{"formula": "Co4TiV", "sg": "F-43m, no. 216", "xc": "DFT-PBEsol", "heat of formation [eV/atom]": -0.19}
{"formula": "Ga2Se6Zn3", "sg": "R3, no. 146", "case": "+2% biaxial strain in (10-10), no Poisson relaxation", "xc": "DFT (LDA)", "calculated bandgap [eV]": 1.01}
{"formula": "ClHgI", "sg": "P2_1/m, no. 11", "xc": "r2SCAN-L", "orientationally averaged effective hole mass (harmonic average) [m_e]": 1.224}
{"formula": "GePt2SiSr", "sg": "I4mm, no. 107", "xc": "hybrid DFT (HSE06)", "calculated bandgap [eV]": 0.00}
{"formula": "Fe2Ge3Nb2Sc2Si", "sg": "Cm, no. 8", "xc": "r2SCAN+SOC", "calculated bandgap [eV]": 0.00}
{"formula": "CrRh2Te4", "sg": "C2/m, no. 12", "xc": "vdW-DF2", "total magnetic moment per atom [μ_B/atom]": 0.50}
{"formula": "CaCd5Se6", "sg": "C2/m, no. 12", "case": "lattice fixed to that of CaMg5Se6", "xc": "hybrid DFT (HSE06)", "calculated direct band gap [eV]": 1.318}
{"formula": "Au3C6LiN6Pd", "sg": "P312, no. 149", "xc": "vdW-DF2", "remark": "doubtful: it includes the strain energy of another functional's geometry", "heat of formation [eV/atom]": 0.14}